DFT results

According to r2SCAN, an In atom (bonded to 6 O; to 5 O without the defect; 2.73 Å from the defect) at interstitial H (charge -1; as a hydroxyl; nearest metals Zn at 2.6 Å, In at 2.7 Å, In at 2.7 Å, Ga at 3.0 Å and Ga at 3.3 Å) in low-density a-InGaZnO4 model with ρ = 5.24 g·cm⁻³ (remark: not checked against measurements; a learned potential made the glass; metals trap two of the electrons, and in HSE06 such forms are almost never as stable as charge +1; includes a lasting rearrangement of the glass; without the cell's charged background, about 0.2 eV higher per unit of positive charge; with the core hole its sign may differ) has an initial-state In 1s binding-energy shift (relative to its element's mean in the defect-free film) of -0.09 eV and an initial-state In 1s binding-energy shift (relative to the same atom without the defect) of 0.27 eV.